DFT results

According to PBE, orthorhombic Si3CGe2 in Imm2, orthorhombic (remark: doubtful: it includes the strain energy of another functional's geometry) has an E_f of 0.17 eV per atom.
According to PBE, the (101) surface of CuAl2-type Ta2Ni in I4/mcm (7.7 Å film) has a mean NN distance of 2.536 Å, a distance between the top and bottom atomic planes of the slab of 6.043 Å and a smallest interatomic separation of 2.417 Å.